Calculated properties

At the HSE06-D3(BJ)//r2SCAN+rVV10 level, the etch step (*Ge)(*GeH)2Ge• + CCl4(g) → (*Ge)(*GeH)2GeCl + CCl3(g) (the dangling bond taking Cl from CCl4) on H-terminated Ge(110) (one H per surface Ge atom) (cell area 1.36 nm²) (remark: this method missed its lab check on barriers; semilocal DFT tends to lower or remove radicals' barriers) shows an activation barrier (from the adsorbed state) of 0.05 eV, a transition-state energy (relative to the separated reactants) of -0.35 eV, a reverse barrier (from the adsorbed products) of 0.95 eV and an overall barrier (largest rise from any state to a later one, desorption included) of 0.30 eV.

According to r2SCAN+rVV10, the etch step (*O)3SiF + HF(g) + H2O(g) → (*O)2SiF2 + *OH + H2O(g) (HF breaking the Si-O back bond, with H2O as the proton's relay; biaxially strained by -4%) on α-cristobalite SiO2(101) surface with 4.9 single silanols/nm² (cell area 1.50 nm²) (remark: this method missed its lab check on barriers) has an activation barrier (from the adsorbed state) of 1.32 eV, a transition-state energy (relative to the separated reactants) of 0.01 eV and a reverse barrier (from the adsorbed products) of 0.27 eV.

According to HSE06-D3(BJ)//r2SCAN+rVV10, the reaction Br* + H* → HBr(g) (recombinative desorption) at two neighbouring rebonded atoms at a step's foot (Si-Br and Ge-H) on otherwise hydrogen-terminated Si(001) 2x1 surface with rebonded SB-type steps (4.73 nm² supercell) (remark: r2SCAN+rVV10 missed its lab check on barriers; a lower path may exist; no saddle was found) has an activation barrier of 2.98 eV.

At the r2SCAN+rVV10 level, the reaction SH* → S* + H* (decomposition of an adsorbed fragment; the group's H moves to a surface As atom that is three or more bonds from its site, and its S atom bonds to a surface Ga atom that is two bonds from its site) at a threefold atom at the trench's edge and the dimer atom that it bears (Ga-SH and As-H) on otherwise clean GaAs(001)-β2(2×4) (2.55 nm² cell) (remark: this method missed its lab check on barriers) shows an activation barrier of 0.89 eV and a reverse barrier of 0.19 eV.

At the RPBE//r2SCAN+rVV10 level, the etch step H(g) → H (on the site's own C), with the surface's Si-C (the named bond) parted, which frees CH4 (the first reaction of H• near the C-Si back bond of (*Si)CH3; once the site has reacted with 2 H2) on 4H-SiC(000-1), with one H on each top C atom (0.98 nm² cell) (remark: r2SCAN+rVV10 missed its lab check on barriers; another bond may react more easily; on the hexagonally stacked one of this polytype's two terraces; semilocal DFT tends to lower or remove radicals' barriers) shows an activation barrier (from the adsorbed state) of 0.16 eV, a transition-state energy (relative to the separated reactants) of 0.22 eV, a reverse barrier of 3.23 eV and an overall barrier (largest rise from any state to a later one) of 0.22 eV.

According to RPBE//r2SCAN+rVV10, the reaction Si-H* + AlMe3 → Si-Me* + AlHMe2 (ligand's swap with surface hydrogen) on Si(100)-(2×1), with one H on each dimer atom (1.18 nm² cell) (remark: not checked against measurements) has an activation barrier (from the adsorbed state) of 1.17 eV, a transition-state energy (relative to the separated reactants) of 1.40 eV, a reverse barrier (from the adsorbed products) of 0.85 eV and an overall barrier (largest rise from any state to a later one, desorption included) of 1.40 eV.

At the HSE06-D3(BJ)//r2SCAN+rVV10 level, the reaction N-H* + SiMe4 → N-SiMe3* + CH4 (first ligand exchange) on β-phase Si3N4(0001) at coverages of 6.0 NH2 nm⁻² and 6.0 NH nm⁻² (cell area 1.50 nm²) (remark: r2SCAN+rVV10 missed its lab check on barriers) shows an activation barrier (from the adsorbed state) of 2.33 eV, a transition-state energy (relative to the separated reactants) of 1.86 eV, a reverse barrier (from the adsorbed products) of 3.07 eV and an overall barrier (largest rise from any state to a later one, desorption included) of 2.33 eV.

At the r2SCAN+rVV10 level, the reaction ZnEt2 → ZnEt* + Et* (dissociative adsorption) on bare Pt(111) facet (1.07 nm² supercell) (remark: this method missed its lab check on barriers; no saddle was found) shows an activation barrier (from the start of the path) of 0.00 eV.

According to rev-vdW-DF2//r2SCAN+rVV10, the etch step SOCl2(g) → 2 Cl (each on 1 In) + SO (on 1 In and 1 P) (SOCl2 breaking its S-Cl bond) on pristine InP(110) surface (1.47 nm² supercell) (remark: not checked against measurements; a lower path may exist) has an activation barrier (from the adsorbed state) of 0.00 eV, a transition-state energy (relative to the separated reactants) of -0.52 eV, a reverse barrier of 1.63 eV and an overall barrier (largest rise from any state to a later one) of 0.00 eV.

At the r2SCAN+rVV10 level, the reaction O-H* + WF6 → O-WF5* + HF (first ligand exchange) on hydroxylated α-Al2O3 (0001) with terminal and bridging OH densities of 5.1 and 5.1 nm⁻² respectively (cell area 1.37 nm²) (remark: this method missed its lab check on barriers; a lower path may exist) shows an activation barrier (from the adsorbed state) of 0.84 eV, a transition-state energy (relative to the separated reactants) of -0.22 eV, a reverse barrier (from the adsorbed products) of 1.49 eV and an overall barrier (largest rise from any state to a later one, desorption included) of 1.05 eV.

At the r2SCAN on r2SCAN+rVV10 geometries level, the reaction Ga-O + NH3 → Ga-NH2 + H-O of one molecule with one Ga-O bond in InGaZnO4 in the amorphous state (attack on the Ga of one GaO5 unit, at a 1.85 Å bond selected for a low-lying product, leaving O shared by 1 Ga and 2 In at 97° and 150° to that bond) (remark: barely checked against measurements; a learned potential made the glass; other bonds change too; probably about 0.2 eV too low, to judge by coupled cluster on molecules; the search is unsure in glasses with a metal; includes the molecule's move from another atom, where it may react more easily; the attacked bond doesn't fully break) shows an activation barrier (from the molecule's lowest state beside the bond) of 1.51 eV.

According to RPBE//r2SCAN+rVV10, the reaction O-H* + Ge2H6 → O-GeH3* + GeH4 (first ligand exchange; GeH3 = germyl) on hydroxylated monoclinic HfO2(-111), with 2.3 terminal OH and 2.3 bridging OH per nm² (1.31 nm² cell) (remark: r2SCAN+rVV10 missed its lab check on barriers) has an activation barrier (from the adsorbed state) of 1.30 eV, a transition-state energy (relative to the separated reactants) of 1.56 eV, a reverse barrier (from the adsorbed products) of 0.97 eV and an overall barrier (largest rise from any state to a later one, desorption included) of 1.56 eV.

At the HSE06-D3(BJ)//r2SCAN+rVV10 level, the reaction GaCl(g) + H* → GaHCl* (insertion in a surface bond) at a surface In atom on H-precovered InN(0001) (three-quarters of the surface atoms H-terminated, A = 1.30 nm² per cell) (remark: not checked against measurements) shows an activation barrier (from the adsorbed state) of 1.33 eV, a transition-state energy (relative to the separated reactants) of -0.60 eV and a reverse barrier of 1.45 eV.